When LiSbS2 (R-3m) (wavelength: 248) is calculated with HSE, the 248 nm refractive index calculated with the HSE06 hybrid functional is 2.95 and the birefringence at 248 nm from the HSE06 band structure is 0.885.